First-principles data

| compound | case | functional | remark | Hf 4f7/2 core-level shift with respect to the substrate line [eV] | initial-state contribution to the Hf 4f7/2 core-level shift relative to the substrate peak [eV] | final-state relaxation term in BE(Hf 4f7/2) − BE(substrate Hf 4f7/2) [eV] |
|---|---|---|---|---|---|---|
| hydroxylated m-HfO₂(-111) slab with 2.3 singly coordinated and 2.3 bridge-bonded OH groups per nm² of surface | surface Hf atom (bonded to 7 O; 1.5 Å below the adsorbate-free surface's top heavy atom) beside intact adsorbed WCl6, 0.76 nm⁻² coverage | r2SCAN ΔSCF on r2SCAN+rVV10 geometries | its lab check passed, but had no case like this; at best metastable, as a reacted form is lower; a bond of the surface opens; less sure for a transition metal in a compound | -0.28 | -0.48 | 0.20 |